Calculated properties

| crystal | case | method | remark | E<sub>kin</sub>,n of the outgoing fragment at 14.38 fs [eV] | E<sub>kin</sub>,n of the outgoing fragment at 26.82 fs [eV] | E<sub>kin</sub>,n of the outgoing fragment at 43.66 fs [eV] | E<sub>kin</sub>,n of the outgoing fragment at 63.08 fs [eV] | E<sub>kin</sub>,n of the outgoing fragment at 88.12 fs [eV] | E<sub>kin</sub>,n of the outgoing fragment at 116.91 fs [eV] |
|---|---|---|---|---|---|---|---|---|---|
| initially bare monoclinic HfO2(-111), then modified (O replaced by 2 F: 3.1 per nm²) | recoil ejection of HfF from the surface, kick along the outward normal to the group HfF as a whole with ligands that it shared with its neighbours, which has 4 Hf-O, 2 Hf-F and 1 F-Hf bonds to the surface and whose Hf lies 1.78 Å below the highest atom, 1.31 nm² cell at 0 K, one trajectory after a recoil of 16.55 eV, the departing fragment being the kicked atoms with any ligands that hung on them, less any that have broken away | r²SCAN molecular dynamics | may be off, as the trajectory didn't conserve energy well | 14.22 | 11.17 | 7.96 | 5.28 | 3.92 | 2.40 |